Computed values

Compound & Case & Method & Remark & Smallest bond length d(Cu–Cu) [Å] & Longest Cu–Cu bond [Å] & Distance from surface Cu to the bonded Sc atom of the adsorbate [Å] \\
\hline
clean Cu(111) surface & surface Cu atom (bonded to 9 Cu, and to Sc of the adsorbate; level with the adsorbate-free surface's top heavy atom) beside intact adsorbed ScCp3, coverage 1.14 per nm² & r2SCAN+rVV10 & partly dissociated, with a bond stretched by over 18% & 2.46 & 2.56 & 3.40 \\